Computed values

According to PBEsol, Sc4C2SbAs in P-6m2 has a softest optical mode frequency at q = 0 (negative if unstable) of 68.46 1/cm. At the MACE-MPA-0+D3(BJ) (machine-learned potential) level, ThNa2Br6 in P-31m shows a compression modulus of 12 GPa.